Calculated properties

With WC, we obtain for orthorhombic Cu2FeSiS4 (No. 31) (collinear uudd ordering) (remark: doubtful) a ΔE vs. the FM-start solution of -37.69 meV per Fe atom.
With BLYP, we obtain for rhombohedral Zr2VFe3 (No. 166) (120-degree spin ordering) (remark: doubtful: it includes the strain energy of another functional's geometry) a ΔE vs. the FM-start solution of 39.41 meV per Fe atom.
With MS-B86bl, we obtain for Fe2AlB2 MAB phase (up-up-down spin configuration) (remark: doubtful) a ΔE vs. the FM-start solution of 95.69 meV per Fe atom.
Calculations on tetragonal LuFeNO (No. 123) (collinear uudd ordering) with HSE06 hybrid DFT (remark: doubtful: the cells may be in different spin or electronic states, so their differences needn't come from the stated change) yield a ΔE vs. the FM-start solution of 167.7 meV per Fe atom.
Calculations on trigonal FeIr2 (No. 164) (up-up-down spin configuration) with AM05 (remark: doubtful) yield a ΔE vs. the FM-start solution of -13.75 meV per Fe atom.
With LDA (VWN), we obtain for tetragonal FeRhPd2 (No. 123) (up-up-down spin configuration) (remark: doubtful) a ΔE vs. the FM-start solution of 28.24 meV per Fe atom.
With LDA (VWN), we obtain for hexagonal FeGa2Al6 (No. 189) (up-up-down spin configuration) (remark: doubtful: it includes the strain energy of another functional's geometry) a ΔE vs. the FM-start solution of -1.536 meV per Fe atom.
With MS-B86bl, we obtain for tetragonal BaFeO2H (No. 123) (up-up-down spin configuration) (remark: doubtful) a ΔE vs. the FM-start solution of -72.75 meV per Fe atom.